{"formula": "cubic Y2O3", "case": "pair made of an aluminum substitutional on yttrium and an aluminum substitutional on yttrium, lowest-energy structure taken separately for each charge", "xc": "DD-r2SCAN", "remark": "the supercell may bias an open shell's anisotropy; unreliable, as a carrier is only weakly bound; not checked against measurements", "slope of the formation energy with tensile biaxial strain in the (001) plane (charge -1, Fermi level at the valence band top, minimum over orientations) [meV/%]": 165, "slope of the formation energy with tensile biaxial strain in the (001) plane (charge -1, Fermi level at the valence band top, maximum over orientations) [meV/%]": 261, "slope of the formation energy with tensile strain under uniaxial stress along [110] (charge -1, Fermi level at the valence band top, minimum over orientations) [meV/%]": 18, "slope of the formation energy with tensile strain under uniaxial stress along [110] (charge -1, Fermi level at the valence band top, maximum over orientations) [meV/%]": 157}
{"formula": "monoclinic HfO2", "sg": "P21/c", "case": "pair made of a lutetium substitutional on hafnium and a carbon substitutional on oxygen, lowest-energy structure taken separately for each charge", "xc": "DD-r2SCAN", "remark": "the supercell may bias an open shell's anisotropy; not checked against measurements", "slope of the formation energy with tensile biaxial strain in the (001) plane (charge 0) [meV/%]": -218, "slope of the formation energy with tensile strain under uniaxial stress along [100] (charge 0) [meV/%]": -102}
{"formula": "hafnon (HfSiO4)", "case": "vanadium substitutional on hafnium, lowest-energy structure taken separately for each charge", "xc": "r2SCAN", "remark": "the supercell may bias an open shell's anisotropy; not checked against measurements", "slope of the formation energy with tensile biaxial strain in the (001) plane (charge 0) [meV/%]": 122, "slope of the formation energy with tensile strain under uniaxial stress along [100] (charge 0) [meV/%]": 58}
{"formula": "α-quartz SiO2", "sg": "P3221", "case": "Ge on Si's site next to interstitial Cu, in its lowest form at each charge", "xc": "r2SCAN", "remark": "the supercell may bias an open shell's anisotropy; not checked against measurements", "slope of the formation energy with tensile biaxial strain in the (001) plane (charge +2, Fermi level at the valence band top) [meV/%]": -36, "slope of the formation energy with tensile strain under uniaxial stress along [100] (charge +2, Fermi level at the valence band top, minimum over orientations) [meV/%]": -47, "slope of the formation energy with tensile strain under uniaxial stress along [100] (charge +2, Fermi level at the valence band top, maximum over orientations) [meV/%]": 15}
{"formula": "β-Ga2O3", "case": "pair made of a zinc substitutional on gallium and a magnesium substitutional on gallium, lowest-energy structure taken separately for each charge", "xc": "DD-r2SCAN", "remark": "the supercell may bias an open shell's anisotropy; not checked against measurements", "slope of the formation energy with tensile biaxial strain in the (001) plane (charge -1, Fermi level at the valence band top) [meV/%]": -141, "slope of the formation energy with tensile strain under uniaxial stress along [100] (charge -1, Fermi level at the valence band top) [meV/%]": -48}
{"formula": "baddeleyite (ZrO2)", "case": "pair made of a titanium substitutional on zirconium and a germanium substitutional on zirconium, lowest-energy structure taken separately for each charge", "xc": "r2SCAN", "remark": "the pair may not be bound; the supercell may bias an open shell's anisotropy; not checked against measurements", "slope of the formation energy with tensile biaxial strain in the (001) plane (charge -3, Fermi level at the valence band top) [meV/%]": -148, "slope of the formation energy with tensile strain under uniaxial stress along [100] (charge -3, Fermi level at the valence band top) [meV/%]": -176}
{"formula": "rhombohedral AlLaO3", "case": "pair made of a hydrogen interstitial defect and a calcium substitutional on lanthanum, lowest-energy structure taken separately for each charge", "xc": "HSE06", "remark": "rough, as the host's stress is far from linear; the supercell may bias an open shell's anisotropy; not checked against measurements", "slope of the formation energy with tensile biaxial strain in the (001) plane (charge +1, Fermi level at the valence band top) [meV/%]": -53, "slope of the formation energy with tensile strain under uniaxial stress along [100] (charge +1, Fermi level at the valence band top, minimum over orientations) [meV/%]": -57, "slope of the formation energy with tensile strain under uniaxial stress along [100] (charge +1, Fermi level at the valence band top, maximum over orientations) [meV/%]": 23}
{"formula": "MgO", "case": "pair made of a nitrogen substitutional on oxygen and a nitrogen substitutional on oxygen, lowest-energy structure taken separately for each charge", "xc": "DD-r2SCAN", "remark": "the supercell may bias an open shell's anisotropy; not checked against measurements", "slope of the formation energy with tensile biaxial strain in the (001) plane (charge +2, Fermi level at the valence band top, minimum over orientations) [meV/%]": -271, "slope of the formation energy with tensile biaxial strain in the (001) plane (charge +2, Fermi level at the valence band top, maximum over orientations) [meV/%]": -197, "slope of the formation energy with tensile strain under uniaxial stress along [110] (charge +2, Fermi level at the valence band top, minimum over orientations) [meV/%]": -241, "slope of the formation energy with tensile strain under uniaxial stress along [110] (charge +2, Fermi level at the valence band top, maximum over orientations) [meV/%]": -13}